spin-polarised G0W0@HSE06 gives NiCr2S4 (C2/m) (start: HSE06) a separation between the conduction band edge and the lowest unoccupied d level in G₀W₀ starting from HSE06 of 0.00 eV. spin-polarised G0W0@HSE06 predicts that iron difluoride (No. 122) (start: HSE06) has a separation between the conduction band edge and the lowest unoccupied d level in G₀W₀ starting from HSE06 of 1.74 eV. spin-polarised G0W0@HSE06 gives cobalt(I) chloride (No. 194) (start: HSE06) a separation between the conduction band edge and the lowest unoccupied d level in G₀W₀ starting from HSE06 of 1.66 eV. spin-polarised G0W0@HSE06 gives α-MnSe (Fm-3m) (start: HSE06) a separation between the conduction band edge and the lowest unoccupied d level in G₀W₀ starting from HSE06 of 0.44 eV. spin-polarised G0W0@HSE06 predicts that manganese(I) fluoride (No. 166) (start: HSE06) has a separation between the conduction band edge and the lowest unoccupied d level in G₀W₀ starting from HSE06 of 0.85 eV. spin-polarised G0W0@HSE06 predicts that VFeO3 (No. 148) (start: HSE06) has a separation between the conduction band edge and the lowest unoccupied d level in G₀W₀ starting from HSE06 of 0.00 eV. spin-polarised G0W0@HSE06 gives lambda-manganese(IV) oxide (start: HSE06) a separation between the conduction band edge and the lowest unoccupied d level in G₀W₀ starting from HSE06 of 0.00 eV. spin-polarised G0W0@HSE06 predicts that CrCoF6 (No. 2) (start: HSE06) has a separation between the conduction band edge and the lowest unoccupied d level in G₀W₀ starting from HSE06 of 0.00 eV. spin-polarised G0W0@HSE06 predicts that CrO2H2 (No. 12) (start: HSE06) has a separation between the conduction band edge and the lowest unoccupied d level in G₀W₀ starting from HSE06 of 1.44 eV. spin-polarised G0W0@HSE06 predicts that alpha-chromium(III) oxyhydroxide (No. 160) has a separation between the conduction band edge and the lowest unoccupied d level in G₀W₀ starting from HSE06 of 0.00 eV. spin-polarised G0W0@HSE06 predicts that chromic arsenate (No. 109) (start: HSE06) has a separation between the conduction band edge and the lowest unoccupied d level in G₀W₀ starting from HSE06 of 2.34 eV. spin-polarised G0W0@HSE06 gives NiIBr (No. 186) a separation between the conduction band edge and the lowest unoccupied d level in G₀W₀ starting from HSE06 of 0.00 eV. spin-polarised G0W0@HSE06 predicts that Fe3VO6 (R3) (start: HSE06) has a separation between the conduction band edge and the lowest unoccupied d level in G₀W₀ starting from HSE06 of 0.00 eV. spin-polarised G0W0@HSE06 predicts that CuCrF6 (R-3) (start: HSE06) has a separation between the conduction band edge and the lowest unoccupied d level in G₀W₀ starting from HSE06 of 0.00 eV. spin-polarised G0W0@HSE06 predicts that rutile MnF2 (P42/mnm) has a separation between the conduction band edge and the lowest unoccupied d level in G₀W₀ starting from HSE06 of 2.71 eV. spin-polarised G0W0@HSE06 predicts that FeCrO3 (R-3) (start: HSE06) has a separation between the conduction band edge and the lowest unoccupied d level in G₀W₀ starting from HSE06 of 0.00 eV. spin-polarised G0W0@HSE06 gives CoF2 (Pa-3) (start: HSE06) a separation between the conduction band edge and the lowest unoccupied d level in G₀W₀ starting from HSE06 of 0.00 eV. spin-polarised G0W0@HSE06 predicts that Fe2MnLiO4 (No. 2) (start: HSE06) has a separation between the conduction band edge and the lowest unoccupied d level in G₀W₀ starting from HSE06 of 0.00 eV.